Calculated properties

WC-type MoC, (0001)-plane biaxial strain: +0.75% by PET-OMAD-S (machine-learned potential) -> V/N 10.3 A^3/atom
tetragonal Hf5Cd3 in P4/mmm by DFT-LDA -> N(E) within ~0.2 eV of EF 0.707 states/eV per atom
triclinic VS3 in P-1 by PET-OMat-S (machine-learned potential) (remark: doubtful: it includes the strain energy of another functional's geometry) -> formation energy -0.59 eV per atom
tetragonal SrMoPO2 in P4/mmm by DFT (PBEsol) -> formation energy -1.59 eV per atom
rhombohedral MnCr2SiSe6 in R3 by r2SCAN meta-GGA -> largest on-site spin moment 4.402 μB
trigonal Fe7Mn3 in P3m1, strained +6.75% in shear between [0001] and [11-20] by PET-OMat-S (machine-learned potential) -> strain energy 15.81 meV/atom, σ_shear 7.168 GPa
monoclinic YAu3O6 in C2/m by MACE-MPA-0+D3(BJ) (machine-learned potential) -> lowest q = 0 optical phonon frequency ν_opt (minus sign if imaginary) 85.77 cm-1
CuNbS3 in C2/m by HSE06 hybrid DFT -> calculated direct gap Eg,dir 0.948 eV
orthorhombic Al4CO4 in Cmc2_1, (001)-plane biaxial strain: +2%, cell clamped out of plane by PET-OMat-S (machine-learned potential) -> strain energy 9.282 meV/atom, direction-averaged in-plane stress σip (positive for tension) 5.628 GPa
W2B in I4/mcm, at 9 GPa by r2SCAN meta-GGA -> lattice parameter along the a axis 5.513 Å, lattice constant c 4.723 Å, crystal density 17.51 g/cm3, average nearest-neighbor distance 2.363 Å, shortest bond length from W to its first coordination sphere 2.363 Å, largest W–ligand distance in the first coordination shell 3.014 Å; vs expt.: W2B (C16, I4/mcm) at ambient pressure: a = 5.57, c = 4.75 Å; W2B (I4/mcm) at ambient pressure: density = 17.09 g/cm³
trigonal SnAu2InBi in P3m1 by r2SCAN meta-GGA -> N(E) within ~0.2 eV of EF 0.345 states/eV per atom
tetragonal YGe3 in I4/mmm by r2SCAN meta-GGA -> formation energy -0.37 eV per atom
orthorhombic Zn6Se4TeS in C222 by DFT-LDA -> calculated direct gap Eg,dir 1.396 eV
trigonal ScGaAl2O6 in P-3m1, +3% axial strain in the [0001] direction by DFT (PBEsol) -> V/N 10.1 A^3/atom
orthorhombic CaB2S4 in Cccm by r2SCAN meta-GGA (remark: doubtful) -> hole effective mass (harmonic mean over directions) 0.641 m_e
tetragonal Ti3Al4 in I4/mmm by r2SCAN meta-GGA -> calculated bandgap 0.00 eV
orthorhombic Mg2Pt4B in Cmmm by r2SCAN+SOC -> calculated bandgap 0.00 eV
Hf2Rh2Zn in Immm by SevenNet-l3i5 (machine-learned potential) -> Voigt–Reuss–Hill shear modulus 21.62 GPa, Hill Young's modulus EH 62.16 GPa, Poisson's ratio (Hill) 0.437, longitudinal wave velocity of the polycrystalline aggregate 4.043 km/s, polycrystalline shear wave velocity 1.349 km/s, elastic-constant Debye temperature TD 175.8 K
HfV2NiSi4 in Pm by DFT (PBEsol) -> V/N 13.6 A^3/atom
cubic GdGaO3 in Pm-3m, at the lattice parameters of LaGaO3 by DFT (PBEsol) -> largest on-site spin moment 6.778 μB, median optical transition energy E_med 6.856 eV
monoclinic C7H4BrNS in P2_1, at p = 4.5 GPa by r2SCAN+D3(BJ) -> hole effective mass (harmonic mean over directions) 1.838 m_e
monoclinic CBr4 in C2/c by r2SCAN+rVV10 -> effective mass of electrons 2.62 m_e
CuMn2Se4 in C2/m by MACE-MPA-0 (machine-learned potential) -> incompressibility 49 GPa
trigonal Al3NAs2 in P3m1 by PET-OMat-S (machine-learned potential) -> formation energy -0.42 eV per atom